Simulation summary

Crystal; Symmetry; Theory; Result
HfNbTe4; C2/m; r2SCAN+rVV10; "magnitude of the Nb quadrupole coupling constant 50.9 MHz; position of the highest-frequency peak in the niobium NQR spectrum 8.29 MHz"
KSnI2Br; P21/m; r2SCAN+rVV10; "magnitude of the Br quadrupole coupling constant 216 MHz; position of the highest-frequency peak in the bromine NQR spectrum 109 MHz"
CsRb2BiBr6; P21/c; r2SCAN+rVV10; "magnitude of the Rb quadrupole coupling constant 9.04 MHz; position of the highest-frequency peak in the rubidium NQR spectrum 4.67 MHz; Vzz at the Bi nucleus -5.15 ×10²¹ V/m²; ηQ(Bi) 0.60; magnitude of the Bi quadrupole coupling constant 52.6 MHz; position of the highest-frequency peak in the bismuth NQR spectrum 8.50 MHz"
Hf4CoPt; I422; DFT-r2SCAN; "magnitude of the Co quadrupole coupling constant 33.1 MHz; position of the highest-frequency peak in the cobalt NQR spectrum 7.08 MHz"